We ran DFT (PBEsol) on orthorhombic intermetallic Mo3Cu in Immm (on the lattice of Mo3Ag) and found that its electron-phonon coupling constant λ is 0.804 and its electrons' mean free path at 300 K is 2.907 nm. We ran DFT (PBEsol) on orthorhombic BAl2PAs2 in Immm and found that its elastic Debye temperature is 368.5 K. When tetragonal CsMg4Sb3 (cesium magnesium antimonide) in P4/mmm (at 2 GPa) is calculated with HISS+SOC, the volume is 29.9 Å³/atom. We ran mBEEF on tetragonal BaRuSb (barium ruthenium antimonide) in P4/nmm and found that its volume is 28.8 Å³/atom. When orthorhombic Ba2MnCo3Sb4 (barium manganese cobalt antimonide) in C222 is calculated with DFT (PBEsol), the calculated band gap is 0.00 eV. When tetragonal Cd2HgZnSe4 (cadmium mercury zinc selenide) in I-4 is calculated with Stillinger-Weber (force field), the bulk modulus is 57 GPa. We ran r2SCAN meta-GGA on PbVO2H in P4/mmm (on the lattice of BaVO2H) (remark: doubtful) and found that its lowest optical phonon at the zone centre (negative if imaginary) is -212.6 cm⁻¹. When orthorhombic NaAgS (sodium silver sulfide) in Cmme is calculated with r2SCAN meta-GGA, the hole mass (harmonic mean over directions) is 0.785 m_e, the shear modulus (Hill average) is 8.26 GPa, the Young's modulus (Hill average) is 22.80 GPa, the Poisson's ratio (Hill average) is 0.380 and the longitudinal speed of sound in a polycrystal is 3.367 km/s.